Computed values

crystal; symmetry; theory; result
BaSrMnCu2As2O2; I4mm; r²SCAN; "field gradient Vzz (Cu) -1.07 ×10²¹ V/m²; field gradient's asymmetry (Cu) 0.95; quadrupole coupling size (Cu) 5.70 MHz; highest NQR line (Cu) 3.25 MHz; field gradient Vzz (O) 7.06 ×10²¹ V/m²; field gradient's asymmetry (O) 0.54"
Sr2YPtO6; Fm-3m; r²SCAN; "nearest neighbours (Pt–O) 1.95 Å; nearest neighbours (Y–O) 2.17 Å; nearest neighbours (Sr–O) 2.91 Å"